When AlI3O9 in P63 is calculated with DFT (PBE), the volume per atom is 14.8 Å3/atom.

When SbBr3 (antimony(III) bromide) in C2/m is calculated with PBE+D3(BJ), the volumetric mass density is 4.410 g cm⁻³, the nearest-neighbor distance averaged over all atoms is 2.826 Å, the a-axis length is 6.991 Å, the b is 12.12 Å, the c is 6.824 Å and the β (conventional cell) is 109.7 °. In the lab, SbBr3 (phase not stated) shows a density of 4.35 g/cm³ (298 K).